DFT results

Compound; Symmetry; Theory; Result
Mg5IrAu2; #55; DFT (r2SCAN); "interband ε2 (0.5 eV) 86; interband ε2 (0.75 eV) 69; interband ε2 (1 eV) 66; interband ε2 (1.25 eV) 43; interband ε2 (1.5 eV) 31; interband ε2 (2 eV) 20"
C2H10CeCl3O3; P-1; r2SCAN+rVV10; energy of formation -1.09 eV/atom
VHTe2; #160; r2SCAN + SOC; r2SCAN gap with the coupling 0.84 eV
NaPu(HF2)2F2; P21/c; r2SCAN+U; "field gradient Vzz (Na) -1.28 ×10²¹ V/m²; field gradient's asymmetry (Na) 0.83; quadrupole coupling size (Na) 3.21 MHz; highest NQR line (Na) 1.78 MHz; field gradient Vzz (H) 0.86 ×10²¹ V/m²; field gradient's asymmetry (H) 0.14"
La2MnAgN; #123; DFT (r2SCAN); "field gradient Vzz (La) -21.1 ×10²¹ V/m²; field gradient's asymmetry (La) 0.02; quadrupole coupling size (La) 105 MHz; highest NQR line (La) 22.5 MHz; field gradient Vzz (Mn) -15.4 ×10²¹ V/m²; field gradient's asymmetry (Mn) 0.00"
CoRh6Pt5; #71; DFT (r2SCAN); "nearest neighbours (Rh–Pt) 2.64 Å; nearest neighbours (Co–Rh) 2.67 Å; nearest neighbours (Pt–Pt) 2.69 Å"
C26H34N2O4; #1; r2SCAN + SOC; "valence spin splitting 1 meV; conduction spin splitting 0.00 meV"
Nb6GaC4; #63; DFT (r2SCAN); "mean Bader basin volume (Nb) 12.9 Å³; mean Bader basin volume (Ga) 18.7 Å³; mean Bader basin volume (C) 11.7 Å³"
Nb14WFe; Cmmm; DFT (r2SCAN); states at the Fermi level 1.12 per eV per atom
Cs2TlRhF6; #225; DFT (r2SCAN); "energy above hull 0.0 meV/atom; cohesive energy 3.83 eV/atom; density 5.81 g/cm³; formation energy with spin-orbit coupling -2.399 eV/atom"
PdSbTe3; #12; hybrid DFT (HSE06); calculated band gap with spin-orbit coupling 0.00 eV
LiYW2O8; #13; r2SCAN shifted to the HSE06 gap; "refractive index at long wavelengths 2.07; electronic permittivity 4.29; refractive index at 589 nm 2.12; birefringence at long wavelengths 0.096; birefringence at 589 nm 0.104; Abbe number 31"
C5H8N2; #14; hybrid DFT (HSE06); "calculated least direct gap 5.77 eV; calculated band gap with spin-orbit coupling 5.68 eV"
Ca3As2; P-3m1; r2SCAN + SOC; "valence spin splitting 0.00 meV; valence spin splitting coefficient α 0.00 eV Å; conduction spin splitting 0.00 meV; conduction spin splitting coefficient α 0.00 eV Å"
Cs3Cr2I9; #167; r2SCAN+U+rVV10 shifted to the HSE06 gap; "calculated onset above band gap 0.16 eV; onset of direct absorption at 10 per μm 2.19 eV; direct absorption at 589 nm 5.9 per μm; efficiency of an ideal solar cell 0.5 μm thick by direct absorption 20.2 %"
BaAgCoF6; P1; r2SCAN+U shifted to the HSE06 gap; "onset of direct absorption at 1 per μm 3.38 eV; calculated onset above band gap 0.03 eV; onset of direct absorption at 10 per μm 5.29 eV; direct absorption at 589 nm 0.00 per μm; efficiency of an ideal solar cell 0.5 μm thick by direct absorption 1.8 %"